Relaxed structures from a DFT study of these cases:
- N on O's site with added H near the interface of amorphous SiO2 on amorphous InGaZnO4
- N on O's site near the interface of amorphous SiO2 on amorphous InGaZnO4

They can include metastable forms and reference structures, such as a clean host or a free molecule. Learned potentials proposed many of the starting structures, and made any amorphous part.

A periodic cell (Ga20HIn20NO149Si35Zn20, charge +5, net moment 1 μB), relaxed in r2SCAN:
246
Lattice="11 0 0 0 11 0 0 0 26.3236" pbc="T T T"
O 6.857 4.462 0.07
Si 9.319 9.968 0.105
Zn 8.756 1.939 0.185
O 7.653 9.984 0.233
O 6.708 1.811 0.319
O 4.48 10.273 0.345
Zn 0.592 5.695 0.412
O 9.902 0.44 0.525
O 1.657 7.359 0.536
Ga 6.164 0.068 0.585
O 1.888 2.392 0.659
O 4.625 3.604 0.658
O 1.737 10.254 0.693
In 5.443 5.778 0.956
O 6.881 7.308 1.015
O 10.02 8.899 1.108
O 9.685 5.729 1.192
In 0.759 0.877 1.596
O 9.205 2.949 1.808
Zn 2.941 3.719 1.836
Ga 0.914 8.638 1.783
In 8.769 7.403 1.99
O 1.166 4.744 2.116
O 6.002 0 2.404
Zn 4.393 9.611 2.462
Ga 10.568 3.875 2.584
O 4.33 5.523 2.668
O 2.562 8.636 2.797
Zn 7.878 2.444 2.975
O 3.31 0.167 3.105
O 10.879 7.549 3.079
O 0.432 10.392 3.157
O 0.435 2.225 3.334
O 3.397 2.938 3.623
Zn 3.646 7.17 3.605
O 8.124 8.645 3.604
In 4.838 1.361 3.695
O 6.217 2.937 3.682
Zn 7.272 10.344 3.713
Ga 5.472 4.647 3.856
O 6.987 5.734 3.893
Zn 0.752 5.969 3.856
Ga 2.107 10.139 3.994
O 5.08 8.438 4.111
O 8.42 1.003 4.219
O 10.182 4.715 4.183
Ga 1.899 2.511 4.565
In 10.478 0.692 4.677
O 2.365 6.393 4.832
Zn 6.764 7.557 4.795
In 9.895 8.367 4.766
O 5.94 0.064 5.075
In 8.441 5.046 5.258
O 1.626 0.829 5.354
O 4.742 4.851 5.513
O 2.519 9.31 5.567
O 1.627 3.851 5.821
O 8.541 7.058 5.832
Zn 4.837 9.496 5.832
O 10.133 10.056 5.905
In 7.203 1.484 5.978
O 0.138 7.184 6.036
Ga 2.995 5.131 6.139
Ga 1.88 7.739 6.316
O 10.209 2.123 6.373
O 7.381 3.57 6.378
O 5.318 2.091 6.824
Zn 0.027 3.874 6.858
O 6.129 8.252 6.858
Ga 5.464 3.956 6.991
N 9.204 1.669 7.135
In 2 10.751 7.219
O 9.443 4.943 7.282
O 3.062 6.668 7.301
Ga 9.872 6.816 7.381
O 4.099 10.303 7.487
O 3.673 4.176 7.71
H 8.364 0.144 7.793
Zn 10.477 9.605 7.811
Zn 5.091 6.838 7.906
Ga 4.487 1.002 7.975
O 6.318 5.302 7.955
O 1.404 8.778 7.953
O 7.419 10.966 7.968
Ga 7.347 8.886 8.063
O 9.093 8.347 8.194
O 9.171 2.232 8.345
Ga 7.864 4.216 8.326
O 2.76 1.477 8.475
O 0.387 0.1 8.563
O 0.186 6.41 8.745
Ga 2.528 3.304 8.756
O 0.672 3.546 8.819
O 6.736 2.942 9.294
In 2.118 7.249 9.306
Zn 10.861 1.752 9.487
O 4.308 7.682 9.477
Ga 6.981 1.127 9.556
O 5.153 0.66 9.691
Ga 10.633 4.95 9.658
O 6.848 9.015 9.829
O 8.78 4.888 9.865
In 4.838 9.553 10.078
Zn 0.903 9.975 10.277
O 3.359 3.225 10.452
Zn 5.331 3.795 10.45
O 2.991 5.891 10.641
O 6.017 5.609 10.78
In 3.045 1.197 10.888
O 2.993 10.151 10.889
O 10.094 10.298 10.9
O 7.65 0.556 11.107
O 0.985 1.223 11.064
O 1.295 8.195 11.108
Ga 4.565 6.646 11.213
O 0.382 5.007 11.33
Ga 7.803 5.692 11.289
In 8.296 9.43 11.313
O 9.71 2.413 11.466
Zn 2.284 4.44 11.591
O 8.689 7.244 11.746
Ga 10.466 0.771 12.045
O 5.63 2.667 12.086
O 4.777 8.365 12.061
In 7.753 2.358 12.229
In 0.23 6.921 12.398
Zn 10.474 3.829 12.625
O 7.675 4.454 12.679
In 2.717 8.998 12.793
O 3.374 1.364 12.959
O 4.422 5.755 13.074
Si 4.937 1.784 13.337
O 7.439 9.386 13.296
O 2.227 4.389 13.538
O 2.151 7.025 13.52
O 9.792 10.915 13.53
O 5.9 0.556 13.585
Ga 5.76 8.671 13.643
O 10.262 5.491 13.653
Zn 8.524 7.667 13.726
O 10.348 8.315 13.673
O 1.282 10.146 13.693
In 5.925 4.509 13.922
O 0.057 2.466 13.957
Si 3.049 5.756 14.001
O 8.367 1.987 14.22
Si 10.796 9.789 14.194
Zn 7.636 0.116 14.343
O 6.619 7.156 14.347
In 2.246 2.481 14.424
O 4.666 2.91 14.466
O 4.22 9.176 14.541
Si 9.755 2.401 15.005
Si 9.949 5.395 15.243
O 3.516 5.677 15.54
O 8.755 6.496 15.54
O 9.496 3.891 15.58
O 6.572 4.964 15.773
Si 7.113 6.447 15.78
O 10.405 9.817 15.774
O 0.255 5.777 16.085
Si 4.226 9.737 16.106
O 10.086 1.385 16.197
O 5.607 10.569 16.247
O 2.027 2.133 16.336
O 2.95 10.665 16.368
O 8.026 10.87 16.47
Si 9.673 10.909 16.712
O 6.705 7.374 17.015
O 4.41 3.722 17.084
Si 3.67 5.141 17.094
O 4.327 8.528 17.156
Si 6.626 0.229 17.317
Si 2.582 0.974 17.295
O 6.375 1.823 17.398
Si 0.668 5.589 17.642
O 2.179 5.024 17.697
Si 5.354 7.529 17.921
Si 5.043 2.567 18.006
O 4.567 6.131 18.003
O 3.922 1.398 18.113
O 10.016 10.656 18.247
O 0.595 7.053 18.318
O 1.461 0.579 18.369
O 10.64 4.583 18.376
O 6.574 10.568 18.785
Si 0.029 0.623 19.094
O 10.289 2.049 19.052
O 5.879 8.1 19.342
O 5.44 3.202 19.438
Si 10.436 3.546 19.602
O 2.642 8.087 19.651
Si 1.163 7.427 19.774
Si 5.936 9.621 19.948
O 4.391 9.955 20.298
O 3.206 4.228 20.414
O 9.117 3.936 20.471
O 0.201 8.489 20.519
O 0.232 0.116 20.601
O 0.736 3.538 20.557
Si 4.767 3.961 20.685
O 1.279 6.086 20.663
Si 3.372 8.847 20.887
O 5.431 5.425 20.964
Si 1.792 4.619 21.07
Si 0.66 9.781 21.391
O 6.716 9.755 21.353
O 2.241 9.645 21.724
O 4.091 7.694 21.8
O 4.92 3.044 22.012
Si 8.811 3.96 22.048
Si 5.041 6.44 22.162
O 7.516 3.094 22.462
O 8.579 5.482 22.568
O 1.91 4.608 22.689
O 6.421 7.051 22.736
O 10.15 3.462 22.823
O 8.881 8.113 22.781
O 10.906 9.82 22.806
Si 6.787 10.431 22.839
O 6.086 0.882 22.871
Si 6.1 2.482 22.948
Si 7.969 6.841 23.125
O 8.379 10.678 23.103
O 4.347 5.521 23.345
Si 9.456 9.511 23.372
Si 2.922 4.95 23.879
O 6.142 9.577 24.066
Si 10.527 3.413 24.38
O 5.758 2.934 24.489
O 0.654 2.283 24.672
O 2.945 3.585 24.804
O 2.371 6.193 24.793
O 7.892 6.76 24.776
O 9.654 9.41 24.977
O 2.851 0.804 25.149
O 9.069 3.109 25.1
O 10.848 4.854 25.112
O 2.838 8.975 25.076
Si 2.134 2.277 25.349
In 6.443 8.217 25.499
Si 2.837 7.461 25.69
In 8.741 5.131 25.778
Si 2.974 10.366 25.923
Si 5.899 3.161 26.067
O 4.42 7.216 26.127

A periodic cell (Ga20HIn20NO149Si35Zn20, charge +5, net moment 1 μB), relaxed in r2SCAN:
246
Lattice="11 0 0 0 11 0 0 0 26.3236" pbc="T T T"
Zn 8.693 1.947 0.137
O 6.861 4.46 0.14
Si 9.282 9.968 0.084
O 7.619 9.994 0.229
O 6.66 1.821 0.32
Zn 0.643 5.76 0.327
O 4.424 10.34 0.344
O 9.858 0.457 0.443
Ga 6.119 0.075 0.588
O 1.865 2.431 0.606
O 4.585 3.67 0.629
O 1.673 7.438 0.574
O 1.707 10.316 0.681
In 5.442 5.808 0.957
O 6.952 7.272 0.977
O 9.999 8.922 1.1
O 9.723 5.73 1.23
In 0.68 0.962 1.514
O 9.184 2.983 1.731
Zn 2.921 3.731 1.806
Ga 0.898 8.748 1.802
O 1.178 4.812 2.037
In 8.791 7.421 2.039
O 5.956 0.001 2.402
Ga 10.494 4.027 2.457
Zn 4.357 9.693 2.531
O 4.32 5.613 2.66
Zn 7.822 2.586 2.915
O 2.524 8.741 2.861
O 10.873 7.646 3.123
O 0.371 10.505 3.075
O 3.335 0.211 3.249
O 0.42 2.367 3.224
O 6.137 3.053 3.53
Zn 3.625 7.234 3.546
O 3.375 3 3.6
O 8.12 8.698 3.605
Zn 0.768 6.001 3.692
Zn 7.327 10.439 3.66
In 4.86 1.436 3.757
Ga 5.458 4.74 3.853
O 7.005 5.78 3.872
Ga 1.997 10.287 4.036
O 8.342 1.141 4.111
O 10.162 4.83 4.097
O 5.048 8.447 4.168
In 10.392 0.913 4.505
Ga 1.862 2.591 4.513
O 2.345 6.382 4.764
Zn 6.771 7.588 4.794
In 9.855 8.412 4.831
O 5.992 0.097 5.044
O 1.497 0.916 5.266
In 8.45 5.069 5.269
O 4.757 4.941 5.529
O 1.865 9.352 5.603
O 9.707 10.302 5.698
O 1.664 3.896 5.833
O 8.489 7.093 5.835
Zn 4.977 9.537 5.819
In 7.241 1.39 6.104
O 10.101 2.412 6.136
Ga 1.82 7.631 6.095
Ga 3.019 5.165 6.183
O 0.044 7.315 6.164
O 7.355 3.578 6.329
H 10.072 10.542 6.591
O 5.283 2.121 6.81
Zn 0.052 4.002 6.838
O 6.171 8.332 6.928
N 9.201 1.876 6.979
Ga 5.51 3.982 6.965
O 3.907 10.385 7.153
In 1.823 10.758 7.215
O 9.454 5.032 7.292
O 2.821 6.722 7.307
Ga 9.791 6.898 7.469
O 3.727 4.263 7.744
O 7.236 0.08 7.875
O 10.928 0.25 7.879
Ga 4.441 0.941 7.88
O 6.415 5.252 8.003
Ga 7.38 9.206 8.016
Zn 5.478 6.907 8.141
O 9.232 2.433 8.195
O 9.062 8.465 8.157
Ga 7.95 4.122 8.338
O 2.706 1.472 8.443
Ga 2.575 3.318 8.719
O 1.456 9.166 8.699
O 0.722 3.61 8.788
Zn 10.462 9.589 8.76
O 0.132 6.541 8.873
Zn 10.97 1.723 9.135
In 2.176 7.252 9.331
O 6.815 2.863 9.362
Ga 6.945 1.004 9.465
O 4.374 7.664 9.521
O 5.058 0.587 9.633
Ga 10.682 4.989 9.69
O 6.887 9.052 9.821
O 8.831 4.859 9.894
In 4.929 9.494 10.289
O 3.376 3.202 10.424
Zn 5.366 3.718 10.422
Zn 1.25 9.841 10.584
O 0.995 0.917 10.717
O 3.02 5.857 10.683
O 10.116 10.05 10.656
In 3.111 1.176 10.831
O 6.025 5.532 10.764
O 7.716 0.48 11.031
O 3.206 10.166 11.223
Ga 7.801 5.642 11.28
Ga 4.599 6.557 11.281
O 9.764 2.369 11.351
O 0.45 4.947 11.366
O 1.531 8.091 11.357
In 8.28 9.35 11.375
Zn 2.362 4.378 11.638
Ga 10.398 0.658 11.683
O 8.531 7.23 11.795
O 5.646 2.534 12.026
In 7.777 2.302 12.085
O 4.892 8.233 12.159
Zn 10.418 3.791 12.566
In 0.46 6.791 12.557
O 7.733 4.36 12.652
O 3.3 1.535 12.921
In 2.848 8.921 13.009
O 4.522 5.63 13.129
O 9.911 10.856 13.233
Si 4.912 1.741 13.305
O 7.496 9.377 13.4
O 5.692 0.366 13.501
O 2.295 4.325 13.598
O 10.416 8.278 13.577
O 10.252 5.451 13.657
O 2.282 6.941 13.709
Ga 5.854 8.582 13.728
Zn 8.613 7.601 13.765
O 1.373 10.111 13.778
O 0.009 2.485 13.935
In 6.067 4.412 14.006
O 8.33 1.86 14.129
Si 3.175 5.641 14.087
Si 10.829 9.781 14.064
Zn 7.403 0.121 14.383
In 2.107 2.396 14.431
O 6.721 7.095 14.434
O 4.878 2.806 14.506
O 4.309 9.043 14.659
Si 9.688 2.345 14.934
Si 9.965 5.302 15.252
O 9.385 3.826 15.515
O 3.654 5.594 15.614
O 8.85 6.457 15.622
O 10.297 9.818 15.604
O 6.666 4.915 15.861
Si 7.207 6.397 15.868
O 10.079 1.358 16.13
O 0.322 5.576 16.057
Si 4.286 9.671 16.195
O 5.625 10.582 16.272
O 2.089 2.048 16.351
O 2.979 10.557 16.438
O 8.016 10.862 16.479
Si 9.664 10.879 16.632
O 6.797 7.311 17.112
O 4.459 3.656 17.152
Si 3.743 5.082 17.168
Si 2.628 0.896 17.329
O 4.445 8.499 17.272
Si 6.651 0.199 17.369
O 6.428 1.79 17.494
Si 0.71 5.503 17.632
O 2.237 4.992 17.737
Si 5.446 7.46 18.016
O 3.968 1.32 18.144
Si 5.075 2.505 18.08
O 4.638 6.072 18.082
O 10.082 10.593 18.142
O 0.58 6.993 18.248
O 1.507 0.536 18.414
O 10.679 4.507 18.371
O 6.597 10.49 18.808
O 10.299 1.989 19.01
Si 0.035 0.562 19.054
O 5.949 8.03 19.445
O 5.429 3.14 19.52
Si 10.44 3.474 19.594
O 2.6 8.047 19.603
Si 1.123 7.381 19.715
Si 5.938 9.576 19.986
O 4.373 9.897 20.249
O 9.097 3.859 20.423
O 3.176 4.194 20.444
O 0.159 8.431 20.474
O 0.15 0.048 20.566
O 0.716 3.478 20.585
O 1.227 6.032 20.592
Si 4.734 3.932 20.733
Si 3.328 8.813 20.836
O 5.4 5.397 20.989
Si 1.752 4.595 21.074
Si 0.609 9.723 21.355
O 6.676 9.786 21.396
O 2.197 9.62 21.661
O 4.031 7.668 21.766
Si 8.769 3.97 21.994
O 4.867 3.037 22.073
Si 5.002 6.442 22.159
O 7.481 3.106 22.436
O 8.511 5.514 22.409
O 1.859 4.684 22.694
O 6.371 7.078 22.726
O 10.107 3.527 22.802
O 8.824 8.117 22.753
O 10.88 9.763 22.784
O 6.077 0.904 22.942
Si 6.773 10.454 22.88
Si 6.083 2.505 22.98
Si 7.925 6.831 23.073
O 8.373 10.689 23.115
O 4.307 5.556 23.36
Si 9.426 9.493 23.362
Si 2.885 4.985 23.887
O 6.132 9.589 24.094
Si 10.484 3.46 24.356
O 5.771 3.004 24.506
O 0.614 2.328 24.632
O 7.872 6.703 24.723
O 2.923 3.598 24.762
O 2.355 6.204 24.862
O 9.605 9.362 24.967
O 2.8 0.825 25.096
O 9.031 3.148 25.077
O 10.809 4.897 25.095
O 2.821 9.005 25.069
Si 2.099 2.301 25.3
In 6.484 8.21 25.491
Si 2.845 7.509 25.717
In 8.723 5.149 25.828
Si 2.941 10.407 25.906
Si 5.878 3.192 26.089
O 4.433 7.263 26.133

A periodic cell (Ga20HIn20NO149Si35Zn20, charge +5, net moment 1 μB), relaxed in r2SCAN:
246
Lattice="11 0 0 0 11 0 0 0 26.3236" pbc="T T T"
O 6.879 4.501 0.099
Si 9.319 10.011 0.083
Zn 8.726 1.994 0.162
O 7.658 10.026 0.248
O 6.694 1.86 0.329
Zn 0.682 5.786 0.362
O 4.47 10.373 0.363
O 9.889 0.499 0.453
Ga 6.167 0.111 0.596
O 1.902 2.466 0.617
O 4.622 3.698 0.647
O 1.712 7.466 0.553
O 1.755 10.349 0.677
In 5.473 5.847 0.953
O 6.993 7.303 0.981
O 10.06 8.957 1.073
O 9.767 5.765 1.226
In 0.719 0.989 1.514
O 9.2 3.066 1.736
Zn 2.945 3.787 1.812
Ga 0.943 8.762 1.79
In 8.858 7.468 2.018
O 1.22 4.859 2.088
O 6.011 0.032 2.416
Ga 10.539 4.075 2.475
Zn 4.397 9.697 2.491
O 4.336 5.65 2.657
O 2.58 8.75 2.832
Zn 7.871 2.654 2.941
O 10.914 7.66 3.109
O 0.427 10.521 3.053
O 0.419 2.375 3.221
O 3.384 0.192 3.284
O 3.4 2.998 3.591
O 6.174 3.069 3.572
Zn 3.624 7.256 3.609
O 8.192 8.756 3.557
In 4.897 1.446 3.707
Zn 7.406 10.494 3.67
Ga 5.482 4.762 3.816
O 7.034 5.791 3.828
Zn 0.798 6.059 3.854
Ga 2.04 10.249 4.021
O 8.396 1.212 4.141
O 10.185 4.855 4.12
O 5.115 8.47 4.122
In 10.437 0.867 4.524
Ga 1.862 2.622 4.484
Zn 6.845 7.638 4.646
In 9.966 8.468 4.832
O 2.376 6.521 4.884
O 6.051 0.17 5.079
O 1.504 0.97 5.283
In 8.478 5.171 5.252
O 4.762 4.941 5.487
O 1.664 9.357 5.549
O 1.612 3.987 5.723
O 9.76 10.302 5.712
O 8.485 7.197 5.799
Zn 5.05 9.548 5.764
In 7.339 1.418 6.105
Ga 3.002 5.2 6.125
O 0.102 7.188 6.136
O 10.189 2.367 6.246
O 7.394 3.627 6.33
Ga 1.821 7.78 6.453
Zn 0.065 4.058 6.826
Ga 5.487 4.001 6.905
O 3.82 10.488 6.866
O 6.055 8.318 7.011
N 9.278 1.867 7.078
O 5.516 2.107 7.149
In 1.73 10.799 7.151
O 9.454 5.117 7.279
O 3.047 6.683 7.361
Ga 9.883 6.991 7.5
O 3.667 4.114 7.61
Zn 9.597 10.452 7.625
Ga 4.403 0.843 7.867
O 7.576 10.925 7.936
O 6.32 5.212 8.046
Zn 5.163 6.84 7.995
Ga 7.342 8.966 8.115
Ga 7.975 4.254 8.249
O 9.134 8.547 8.172
O 1.573 8.848 8.219
O 9.227 2.502 8.257
O 0.133 0.218 8.418
O 2.719 1.386 8.481
H 6.182 2.535 8.529
Ga 2.575 3.241 8.723
O 0.734 3.626 8.758
O 0.166 6.519 8.882
O 6.75 2.701 9.335
In 2.243 7.179 9.409
O 5.154 0.375 9.502
Ga 7.004 0.741 9.533
Zn 10.871 1.857 9.453
O 4.392 7.587 9.612
Ga 10.667 4.973 9.67
Zn 0.451 9.417 9.742
O 8.802 4.821 9.874
O 6.941 8.965 9.919
O 3.381 3.1 10.419
In 4.981 9.402 10.39
Zn 5.298 3.682 10.56
O 3.023 5.748 10.723
O 6.041 5.446 10.815
O 10.073 10.175 10.765
In 2.978 1.055 10.861
O 0.972 1.394 11.044
O 7.586 0.358 11.174
O 1.313 8.123 11.152
O 3.232 10.087 11.177
Ga 7.813 5.56 11.334
Ga 4.605 6.473 11.324
O 9.623 2.283 11.402
O 0.387 4.886 11.354
In 8.348 9.306 11.467
Zn 2.278 4.257 11.616
O 8.625 7.132 11.824
Ga 10.503 0.646 11.87
O 5.622 2.446 12.025
O 4.866 8.146 12.199
In 7.717 2.157 12.25
In 0.343 6.79 12.453
Zn 10.344 3.733 12.565
O 7.713 4.276 12.701
In 2.726 8.928 12.873
O 3.303 1.424 12.957
O 4.494 5.562 13.134
Si 4.899 1.685 13.33
O 9.858 10.824 13.368
O 5.754 0.362 13.544
O 2.238 6.909 13.541
O 7.466 9.274 13.461
O 2.248 4.277 13.577
O 10.392 8.241 13.62
O 10.249 5.405 13.66
Zn 8.587 7.537 13.808
Ga 5.796 8.503 13.77
O 1.334 10.081 13.823
O 10.961 2.418 13.932
Si 3.108 5.617 14.033
In 6.042 4.396 14.064
Si 10.801 9.731 14.148
O 8.294 1.817 14.261
In 2.072 2.338 14.399
O 6.66 6.987 14.439
Zn 7.414 0.019 14.471
O 4.848 2.784 14.498
O 4.252 9.052 14.633
Si 9.686 2.303 14.995
Si 9.969 5.278 15.255
O 9.427 3.796 15.565
O 3.558 5.617 15.577
O 8.823 6.418 15.614
O 10.299 9.746 15.7
O 6.665 4.86 15.925
Si 7.185 6.35 15.892
O 0.307 5.613 16.067
O 10.106 1.308 16.176
Si 4.261 9.683 16.162
O 2.068 2.077 16.336
O 5.625 10.566 16.265
O 2.975 10.596 16.416
O 8.017 10.838 16.525
Si 9.666 10.841 16.696
O 4.428 3.678 17.111
Si 3.7 5.101 17.133
O 6.774 7.316 17.096
O 4.415 8.515 17.248
Si 2.612 0.925 17.312
Si 6.629 0.205 17.373
O 6.402 1.799 17.464
Si 0.692 5.529 17.642
O 2.213 5.003 17.747
Si 5.056 2.536 18.046
O 4.609 6.088 18.037
Si 5.415 7.478 17.992
O 3.946 1.356 18.135
O 10.065 10.59 18.217
O 0.574 7.017 18.265
O 1.494 0.542 18.392
O 10.662 4.533 18.382
O 6.576 10.52 18.82
O 10.31 2.007 19.025
Si 0.044 0.58 19.078
O 5.924 8.047 19.42
O 5.426 3.184 19.478
Si 10.452 3.494 19.605
O 2.609 8.053 19.62
Si 1.124 7.404 19.73
Si 5.927 9.587 19.984
O 4.368 9.914 20.26
O 9.115 3.871 20.446
O 3.197 4.248 20.447
O 0.171 8.47 20.481
O 0.205 0.089 20.594
O 0.742 3.501 20.579
O 1.217 6.058 20.614
Si 4.757 3.967 20.712
Si 3.341 8.817 20.851
O 5.441 5.423 20.975
Si 1.768 4.624 21.078
Si 0.637 9.75 21.372
O 6.675 9.775 21.394
O 2.218 9.617 21.692
O 4.063 7.679 21.773
O 4.905 3.061 22.044
Si 8.8 3.986 22.017
Si 5.04 6.454 22.156
O 8.547 5.533 22.426
O 7.512 3.127 22.469
O 1.884 4.696 22.698
O 6.403 7.091 22.738
O 8.851 8.144 22.746
O 10.145 3.55 22.817
O 10.904 9.793 22.797
O 6.089 0.92 22.91
Si 6.79 10.471 22.863
Si 6.1 2.52 22.972
Si 7.961 6.854 23.079
O 8.391 10.718 23.073
O 4.347 5.556 23.347
Si 9.441 9.527 23.35
Si 2.917 5.013 23.881
O 6.172 9.623 24.103
Si 10.53 3.484 24.37
O 5.768 2.995 24.504
O 0.657 2.347 24.64
O 7.923 6.739 24.729
O 2.955 3.639 24.777
O 2.399 6.252 24.831
O 9.604 9.414 24.956
O 2.858 0.867 25.107
O 9.075 3.176 25.088
O 10.863 4.915 25.117
O 2.874 9.047 25.064
Si 2.141 2.336 25.311
In 6.53 8.239 25.492
Si 2.886 7.544 25.7
In 8.764 5.175 25.832
Si 2.989 10.443 25.908
Si 5.9 3.221 26.081
O 4.473 7.296 26.123

A periodic cell (Ga20HIn20NO149Si35Zn20, charge +5, net moment 1 μB), relaxed in r2SCAN:
246
Lattice="11 0 0 0 11 0 0 0 26.3236" pbc="T T T"
O 6.793 4.462 0.067
Si 9.261 9.986 0.11
O 7.594 9.971 0.218
O 6.593 1.81 0.257
Zn 8.634 1.993 0.327
O 4.383 10.305 0.284
Zn 0.58 5.69 0.401
Ga 6.089 0.063 0.486
O 1.602 7.385 0.545
O 9.809 0.463 0.551
O 1.825 2.397 0.62
O 4.524 3.672 0.595
O 1.652 10.286 0.662
In 5.377 5.787 0.927
O 6.888 7.262 0.99
O 9.953 8.901 1.109
O 9.653 5.668 1.268
In 0.672 0.93 1.582
Zn 2.863 3.722 1.793
Ga 0.865 8.686 1.779
O 9.136 2.926 1.947
In 8.752 7.385 2.025
O 1.123 4.763 2.11
Zn 4.304 9.657 2.347
O 5.93 10.945 2.31
Ga 10.447 4.013 2.592
O 4.331 5.601 2.681
O 2.549 8.674 2.762
O 3.277 0.219 3.058
O 10.867 7.59 3.098
O 0.429 10.399 3.115
Zn 7.927 2.474 3.307
O 6.106 3.025 3.317
O 0.379 2.261 3.365
In 4.832 1.435 3.536
O 3.338 2.979 3.566
Zn 3.623 7.22 3.577
O 8.104 8.601 3.64
Zn 7.211 10.291 3.57
Ga 5.48 4.681 3.817
Zn 0.748 6.002 3.868
O 6.953 5.797 4.029
Ga 2.103 10.18 3.964
O 5.059 8.479 4.091
O 8.445 0.728 4.22
O 10.167 4.83 4.235
Ga 1.876 2.54 4.531
In 10.508 0.658 4.648
O 2.373 6.42 4.838
Zn 6.722 7.61 4.824
In 9.889 8.38 4.808
O 5.86 0.155 4.97
O 1.64 0.85 5.327
O 8.06 3.087 5.281
H 8.995 2.87 5.443
In 8.393 5.176 5.433
O 4.741 4.726 5.505
O 2.484 9.332 5.535
Zn 4.782 9.621 5.667
O 1.73 3.83 5.885
O 10.252 10.055 5.938
O 8.559 7.16 5.975
In 7.338 1.074 6.108
Ga 3.033 5.177 6.117
O 0.138 7.18 6.077
Ga 1.834 7.801 6.329
O 10.287 2.118 6.423
O 6.194 8.36 6.824
Zn 0.122 3.925 6.865
Ga 5.411 3.921 7.035
O 5.674 2.104 7.052
N 9.281 1.661 7.185
In 2.01 10.812 7.197
O 9.566 4.926 7.348
O 3.054 6.735 7.287
O 6.96 4.764 7.377
O 4.106 10.334 7.357
Ga 9.895 6.872 7.46
Zn 4.776 7.516 7.716
O 3.769 4.295 7.801
Zn 10.447 9.745 7.88
Ga 4.617 0.939 7.981
O 1.442 8.841 7.984
O 7.277 10.958 7.956
Ga 7.401 9.044 8.084
O 9.134 8.424 8.28
O 2.892 1.522 8.404
O 9.215 2.277 8.381
O 0.461 0.182 8.614
Ga 8.116 4.005 8.569
Ga 2.627 3.312 8.776
O 0.232 6.481 8.807
O 0.776 3.567 8.859
In 2.126 7.335 9.379
Ga 7.045 0.988 9.52
O 4.289 7.812 9.523
Zn 10.921 1.793 9.594
O 6.957 2.88 9.661
Ga 10.772 4.985 9.689
O 5.155 0.652 9.76
O 6.909 8.984 9.879
O 8.925 4.9 9.978
In 4.971 9.575 10.334
Zn 0.981 10.026 10.317
O 3.449 3.22 10.481
Zn 5.393 3.746 10.588
O 3.049 5.905 10.622
O 6.077 5.607 10.653
In 3.143 1.19 10.914
O 3.057 10.143 10.996
O 10.185 10.332 10.957
O 7.67 0.485 11.129
O 1.091 1.226 11.136
Ga 4.63 6.622 11.202
O 1.316 8.224 11.181
Ga 7.834 5.723 11.316
In 8.402 9.413 11.322
O 9.816 2.391 11.412
O 0.492 5.013 11.368
Zn 2.386 4.451 11.617
O 8.747 7.244 11.782
In 7.811 2.399 12.036
Ga 10.574 0.781 12.138
O 4.834 8.305 12.128
O 5.668 2.596 12.222
In 0.262 6.912 12.443
Zn 10.551 3.816 12.606
O 7.654 4.446 12.647
In 2.731 8.983 12.865
O 3.385 1.331 13.001
O 4.482 5.639 13.055
O 7.5 9.362 13.295
Si 4.958 1.653 13.42
O 2.217 6.971 13.515
O 5.819 0.33 13.587
O 2.286 4.332 13.568
O 10.265 5.458 13.637
O 9.815 10.893 13.57
O 10.379 8.286 13.731
Ga 5.793 8.746 13.707
Zn 8.534 7.666 13.768
O 1.294 10.135 13.769
O 0.051 2.4 13.911
In 5.954 4.351 13.967
Si 3.118 5.707 14.006
O 8.348 1.986 14.101
Zn 7.665 0.122 14.252
Si 10.806 9.765 14.253
O 6.613 7.206 14.405
In 2.261 2.425 14.452
O 4.739 2.741 14.593
O 4.198 9.136 14.585
Si 9.719 2.362 14.943
Si 9.935 5.359 15.226
O 9.479 3.849 15.528
O 3.567 5.668 15.548
O 8.745 6.457 15.53
O 6.565 4.949 15.777
Si 7.101 6.435 15.791
O 10.38 9.791 15.822
O 0.24 5.739 16.067
O 10.028 1.363 16.151
Si 4.199 9.697 16.152
O 5.556 10.563 16.279
O 1.975 2.072 16.352
O 2.91 10.604 16.425
O 7.982 10.862 16.46
Si 9.622 10.902 16.717
O 4.371 3.698 17.09
Si 3.667 5.133 17.109
O 6.724 7.316 17.071
O 4.34 8.482 17.185
Si 6.596 0.216 17.328
Si 2.546 0.931 17.328
O 6.343 1.81 17.428
Si 0.649 5.597 17.629
O 2.164 5.04 17.682
Si 5.005 2.551 18.024
O 4.571 6.095 18.041
Si 5.367 7.491 17.962
O 3.884 1.38 18.133
O 0.572 7.076 18.273
O 9.954 10.683 18.259
O 1.426 0.542 18.402
O 10.62 4.606 18.381
O 6.561 10.546 18.794
O 10.281 2.074 19.019
Si 10.982 0.633 19.104
O 5.385 3.216 19.446
O 5.875 8.082 19.38
Si 10.405 3.56 19.6
O 2.606 8.088 19.638
Si 1.117 7.452 19.739
Si 5.912 9.613 19.963
O 4.36 9.948 20.279
O 3.153 4.28 20.411
O 9.071 3.918 20.456
O 0.159 8.525 20.472
O 0.159 0.144 20.62
O 0.688 3.554 20.576
O 1.198 6.107 20.625
Si 4.709 3.982 20.688
Si 3.33 8.853 20.873
O 5.394 5.433 20.991
Si 1.734 4.659 21.065
Si 0.612 9.797 21.378
O 6.669 9.767 21.378
O 2.197 9.664 21.694
O 4.042 7.705 21.799
O 4.835 3.043 22
Si 8.739 3.984 22.027
Si 4.991 6.454 22.181
O 7.43 3.14 22.441
O 8.517 5.527 22.475
O 1.84 4.682 22.681
O 6.36 7.071 22.784
O 8.817 8.144 22.789
O 10.87 9.805 22.799
O 6.044 0.907 22.88
Si 6.027 2.509 22.938
O 10.044 3.487 22.855
Si 6.753 10.459 22.856
Si 7.927 6.853 23.114
O 8.348 10.709 23.1
O 4.284 5.541 23.357
Si 9.417 9.535 23.376
Si 2.859 4.961 23.88
O 6.119 9.619 24.101
Si 10.428 3.411 24.409
O 5.673 2.988 24.462
O 0.564 2.283 24.653
O 2.865 3.569 24.753
O 2.323 6.174 24.845
O 7.888 6.742 24.765
O 2.746 8.974 25.048
O 9.623 9.445 24.979
O 2.754 0.803 25.084
O 10.771 4.857 25.133
O 9 3.098 25.174
Si 2.05 2.274 25.307
In 6.446 8.204 25.486
Si 2.782 7.478 25.699
In 8.682 5.131 25.831
Si 2.875 10.378 25.876
Si 5.814 3.183 26.043
O 4.374 7.262 26.13
